Simulation summary

Within DFT (PBEsol), substitutional Fe on the Nb site at the 1/2⟨111⟩ edge dislocation in cubic Nb (columbium) in #229 (b = 1/2⟨111⟩, line direction ⟨112⟩, slip plane (110), defect spacing of 8.0 Å along the line) is found to have a distance from Fe to its nearest atom (at the core) of 2.39 Å, a Löwdin charge of Fe (at the core) of 0.34 e, a distance of its best site from the core's centre of 0.9 Å and an excess Voronoi volume of its best site in the clean core of -3.1 %.
Within r2SCAN meta-GGA, Fe_Si at the Si core of the basal-plane 30° Shockley partial dislocation in hexagonal SiC (carborundum) in #186 (4H polytype, Burgers vector 1/3⟨1-100⟩, line along ⟨11-20⟩, glide plane (0001), core structure: glide set, with its core atoms paired along the line, one defect per 12.3 Å of line) is found to have a distance from Fe to its nearest atom (at the core, charge 0) of 1.90 Å, a Löwdin charge of Fe (at the core, charge 0) of 1.16 e, a Hirshfeld moment of Fe (at the core, charge 0) of 3.21 μB, a distance of its best site from the core's centre (charge 0) of 0.4 Å and an excess Voronoi volume of its best site in the clean core (charge 0) of 11.6 %.